Computed values

## a-In–Ga–Zn–O with cation ratio In:Ga:Zn = 2:1:1, Zn atom (bonded to 4 O at 1.96 to 2.12 Å), undefected host, quenched structure no. 6
HSE06 on r2SCAN geometries results
remark: such values missed their lab check; a learned potential made the glass
⁶⁷Zn quadrupolar coupling constant C_Q: -24.9 MHz

## amorphous InGaZnO4 (cooled at 3 K/ps), Zn atom (bonded to 5 O; 2.48 Å from the defect) at interstitial H (charge +1; as a hydroxyl; nearest metals Zn at 2.5 Å, Zn at 2.6 Å, In at 2.7 Å, Zn at 2.9 Å and Zn at 3.0 Å)
r2SCAN meta-GGA results
remark: such values missed their lab check; a learned potential made the glass
⁶⁷Zn quadrupolar coupling constant C_Q: -13.0 MHz
electric-field-gradient (EFG) asymmetry η: 0.60

## amorphous In-Zn mixed oxide with a molar In-to-Zn ratio of 1:3, Zn atom (bonded to 4 O; 3.86 Å from the defect) at an O vacancy holding two H (charge +2; as one H on metal and a hydroxyl; the missing O was bonded to 1 In and 3 Zn; nearest metals Zn at 2.0 Å, Zn at 2.3 Å, Zn at 2.4 Å, In at 2.4 Å and Zn at 3.2 Å)
HSE06 on r2SCAN geometries results
remark: such values missed their lab check; a learned potential made the glass
⁶⁷Zn quadrupolar coupling constant C_Q: -15.1 MHz

## a-In–Ga–Zn–O with cation ratio In:Ga:Zn = 1:3:6, Zn atom (bonded to 5 O; 3.02 Å from the defect) at an O vacancy holding one H (charge -1; as H on metal; the missing O was bonded to 1 In, 2 Ga and 1 Zn; nearest metals Ga at 1.7 Å, Ga at 1.7 Å, Zn at 1.9 Å, In at 2.6 Å and Ga at 3.2 Å)
LAK on r2SCAN geometries results
remark: such values missed their lab check; a learned potential made the glass; metals trap two of the electrons, and in HSE06 such forms are almost never as stable as charge +1
⁶⁷Zn quadrupolar coupling constant C_Q: 23.9 MHz

## amorphous In-Ga-Zn oxide (In:Ga:Zn = 1:1:2), Zn atom (bonded to 4 O at 1.90 to 2.03 Å) (the higher in coupling of 2 such), defect-free, quenched sample 1
LAK on r2SCAN geometries results
remark: such values missed their lab check; a learned potential made the glass
⁶⁷Zn quadrupolar coupling constant C_Q: 20.1 MHz

## a-In–Ga–Zn–O with cation ratio In:Ga:Zn = 4:2:3, Zn atom (bonded to 4 O at 1.89 to 2.07 Å), undefected host, quenched structure no. 2
r2SCAN meta-GGA results
remark: such values missed their lab check; a learned potential made the glass
⁶⁷Zn quadrupolar coupling constant C_Q: 25.4 MHz
electric-field-gradient (EFG) asymmetry η: 0.43

## amorphous In-Zn mixed oxide with a molar In-to-Zn ratio of 1:5, Zn atom (bonded to 4 O; 3.46 Å from the defect) at an O vacancy (charge 0; the missing O was bonded to 4 Zn; nearest metals Zn at 1.5 Å, Zn at 1.8 Å, Zn at 2.0 Å, Zn at 2.4 Å and Zn at 3.2 Å)
r2SCAN meta-GGA results
remark: such values missed their lab check; a learned potential made the glass
⁶⁷Zn quadrupolar coupling constant C_Q: -17.9 MHz
electric-field-gradient (EFG) asymmetry η: 0.89

## amorphous In-Zn mixed oxide with a molar In-to-Zn ratio of 1:1, Zn atom (bonded to 4 O; 2.75 Å from the defect) at interstitial H (charge +1; as a hydroxyl; nearest metals Zn at 2.3 Å, Zn at 2.5 Å, In at 2.7 Å, Zn at 2.7 Å and In at 2.9 Å)
LAK on r2SCAN geometries results
remark: such values missed their lab check; a learned potential made the glass; includes a lasting rearrangement of the glass
⁶⁷Zn quadrupolar coupling constant C_Q: -22.1 MHz

## amorphous In-Zn mixed oxide with a molar In-to-Zn ratio of 1:2, Zn atom (bonded to 4 O at 1.96 to 2.09 Å), undefected host, quenched structure no. 1
r2SCAN meta-GGA results
remark: such values missed their lab check; a learned potential made the glass
⁶⁷Zn quadrupolar coupling constant C_Q: 16.7 MHz
electric-field-gradient (EFG) asymmetry η: 0.39

## amorphous In-Ga-Zn oxide (In:Ga:Zn = 2:1:2), Zn atom (bonded to 3 O and 1 H; to 4 O without the defect; 1.74 Å from the defect) at an O vacancy holding one H (charge -1; as H on metal; the missing O was bonded to 1 In, 1 Ga and 2 Zn; nearest metals Ga at 1.5 Å, In at 1.9 Å, Zn at 2.2 Å, In at 3.0 Å and In at 3.6 Å)
HSE06 on r2SCAN geometries results
remark: such values missed their lab check; a learned potential made the glass; metals trap two of the electrons, and in HSE06 such forms are almost never as stable as charge +1
⁶⁷Zn quadrupolar coupling constant C_Q: 35.1 MHz

## amorphous In-Ga-Zn oxide (In:Ga:Zn = 5:1:3), Zn atom (bonded to 4 O at 1.94 to 2.07 Å), defect-free, quenched sample 4
r2SCAN meta-GGA results
remark: such values missed their lab check; a learned potential made the glass
⁶⁷Zn quadrupolar coupling constant C_Q: 19.1 MHz
electric-field-gradient (EFG) asymmetry η: 0.30

## amorphous Ga-Zn mixed oxide with a molar Ga-to-Zn ratio of 1:5, Zn atom (bonded to 4 O at 1.95 to 2.06 Å) (the higher in coupling of 2 such), undefected host, quenched structure no. 2
r2SCAN meta-GGA results
remark: such values missed their lab check; a learned potential made the glass
⁶⁷Zn quadrupolar coupling constant C_Q: 22.2 MHz
electric-field-gradient (EFG) asymmetry η: 0.21